DFT (r2SCAN) run on B2 Ta3, (101) slab, roughly 9 angstroms thick finished: work function = 3.91 eV
hybrid DFT (HSE06) run on Ga2 Ir1 Ru1 Sr1 (I4̄m2), (100) face, 10.6-Å-thick slab finished: work function = 3.93 eV
DFT (r2SCAN) run on CoNi2Al4 (C2/m), (100) surface, 8.8 Å film (remark: doubtful: the k-mesh, or the interpolation on it, may be too coarse) finished: work function = 4.30 eV
DFT (PBEsol) run on Co1 Rh1, (110) slab, ~9 Å slab cut parallel to {100} of the cubic parent structure, with Nb occupying the outermost Co sites finished: work function = 4.83 eV
hybrid DFT (HSE06) run on Ta₂AlC MAX phase, (112̄0) face, 7.7-Å-thick slab finished: work function = 3.74 eV
HSE12s run on C1 N2 Ti3 (P4/nmm), (100) face, 6.0-Å-thick slab finished: work function = 3.34 eV
DFT (r2SCAN) run on In6 Mg5 Sr1, (010) slab, t_film ≈ 7 Å, surface ∥ parent {110}_tet finished: work function = 3.85 eV
optB88-vdW run on Al2 As1 Sb1 (R3̄m), (010) face, 9.5-Å-thick slab finished: work function = 4.51 eV